First-principles data

Calculations on Al(N(CH3)2)3 adsorbed on Al-terminated RuAl(100) precovered with 6.2 CO per nm² (supercell area of 1.61 nm²) with rev-vdW-DF2 (remark: an adsorbed state may be short-lived) yield a longest Al-N bond length within the adsorbate of 1.85 Å, a longest C-N bond length within the adsorbate of 1.45 Å and a C-H bond length within the adsorbate of 1.16 Å.